Formula & Symmetry & System & Functional & Remark & Result \\
\hline
Sr2OsH6 & Fm-3m & - & PBEsol, at the ground state's structure & - & Ce(III) 5d level depth below E_C (est.) 0.15 eV \\
orthorhombic CaTa₂O₆ & - & - & r²SCAN & - & surface oxygen vacancy formation energy 5.51 eV \\
tetragonal Pt₇ZnGe₂ & I4/mmm, no. 139 & (001)-oriented surface & the study of adsorption in BEEF-vdW (on RPBE's structures) & - & σ_BEEF-vdW(ΔE_ads(H)) 0.12 eV; standard deviation σ_BEEF of the binding energy of adsorbed OOH 0.24 eV; standard deviation of E_ads(H) − E_ads(OOH) over the BEEF-vdW ensemble 0.25 eV \\
monoclinic Sr₂CoTeO₆ & P2₁/c, no. 14 & - & HSE06 & - & calculated smallest valence-to-conduction band separation at the same k-point 3.43 eV; ρ_calc 6.05 g/cc; formation energy with respect to competing phases -32 meV atom⁻¹ \\
trigonal Er₂AsCl₂ & P-3m1, no. 164 & - & r²SCAN+D4 & - & mean atomic volume 25.0 A^3/atom \\
orthorhombic Sr₂BeO₃ & Cmce, no. 64 & - & r²SCAN, for its lowest face & - & surface formation energy per unit area 0.71 J/m^2; E_vac − E_VBM for this surface 3.16 eV \\
CaO & - & - & r²SCAN with spin-orbit coupling, ΔSCF scaled to measurement & - & A-band (¹S_0 → ³P_1) absorption energy E_A of trivalent bismuth 3.57 eV; photon energy of Bi³⁺ luminescence 3.30 eV \\
trigonal CrThSbO₆ & P-31c, no. 163 & - & r²SCAN+U & - & G-modulus 72 GPa; tensile modulus 192 GPa \\
Hf3MoC4 & R-3m & interstitial S & r²SCAN & with one C atom pushed out of its site & ΔV on adding one S atom 26.3 Å3 \\
Co24Ni5 & I-43m & - & r²SCAN & - & G-modulus 61 GPa; tensile modulus 166 GPa \\
tetragonal Nb₄N₅ & I4/m, no. 87 & phosphorus in an interstitial position (Pᵢ) & r²SCAN & - & change in the cell's net magnetic moment due to a single phosphorus interstitial 0.00 Bohr magnetons \\
tetragonal SrCaZn & P4/nmm, no. 129 & - & r²SCAN & - & G-modulus 14 GPa; tensile modulus 35 GPa \\
orthorhombic ordered Cd₀.₆Zn₀.₄Te₀.₂Se₀.₈ & Imm2, no. 44 & ion: Ag, by: interstitial, directions: 1 & a learned potential (on structures that it relaxed and DFT didn't) & - & E_m (Ag_i, lowest-barrier path, MLIP) 0.27 eV \\
tetragonal Sr₂CeTi₂O₇ & I4/mmm, no. 139 & - & r²SCAN+rVV10 & - & elongation of the equilibrium morphology 1; flatness of the equilibrium crystal shape 1.34; fractional area of the dominant set of symmetry-equivalent faces on the Wulff polyhedron 37 %; area-weighted mean surface energy from the Wulff construction 1.24 J/m^2; E_f of a 5 nm nanoparticle -3.334 eV atom⁻¹; Wulff crystal sphericity 0.90 \\
HfNbC & Pmn21 & dilute In solute & r²SCAN & - & enthalpy of solution of In 2.68 eV; In solution enthalpy at saturation 3.46 eV; volume change per In solute atom -0.6 Å3 \\
cubic Zr₃Cd₃N & Fd-3m, no. 227 & - & r²SCAN+rVV10 & - & bulk modulus B_0 126 GPa \\